DFT results

formula & space group & method & result \\
\hline
LiCu7Zn16Al8S32 & I-42m & B3LYP & formation energy -1.09 eV per atom \\
Y2Fe3Al & R-3m & r2SCAN & mean atomic volume 17.5 Å3/atom \\